DFT results

Si2CGe (Pm), -0.75% biaxial strain in the (001) plane | DFT (PBE) | volume: 15.0 A^3/atom
C4Hf3Ti2W3 (P3m1) | SevenNet-l3i5 (machine-learned potential) (remark: without LO-TO splitting) | highest-frequency Γ mode without LO–TO splitting: 590 cm^-1
Ge2Na6Zn (C2/m) | PET-OMAD-S (machine-learned potential) | volume: 24.8 A^3/atom
WMo3S8 (Pmm2), +2.4% biaxial strain in the (010) plane, other dimensions held | GFN1-xTB (tight binding) (remark: doubtful: it relaxed to a cell whose proportions differ from the given one's by over 8%) | calculated lowest direct bandgap: 0.990 eV
RuCu (Pm-3m), at 12 GPa | DFT (PBE) | lattice parameter along the a axis: 2.909 Å | mass per unit volume: 11.11 g/cm3 | ⟨d_NN⟩: 2.519 Å | ⟨d_NN⟩ (Ru site, 8-fold coordination): 2.519 Å
LiNbO6Te (R3) | PET-OMat-S (machine-learned potential) | bulk elastic modulus: 112 GPa
Al2GaIn2N8Y3 (Cm), uniaxial strain ε = -1.2% along [100] | PET-OMAD-S (machine-learned potential) | volume: 11.8 A^3/atom
ordered LaSb0.25P0.75 (Pm-3m) | HSEsol (remark: doubtful: the step to a band edge, which was taken from another method's bands, may not hold here) | calculated energy band gap: 0.00 eV